First-principles data

| Crystal | Space group | Functional | Remark | ΔE relative to Pm-3m [meV per atom] |
|---|---|---|---|---|
| orthorhombic trilithium nitride (Li3N) | Cmcm | B1WC | doubtful: it includes the strain energy of another functional's geometry | -20.14 |
| rhombohedral lead hafnium sulfide (PbHfS3) | R3c | r2SCAN | - | -177.3 |
| cubic Pd-Al compound Pd3Al | Fm-3m | rSCAN | doubtful: it includes the strain energy of another functional's geometry | 20.88 |
| monoclinic Cd-Ag compound CdAg3 | C2/m | RPA@r2SCAN | - | 15.07 |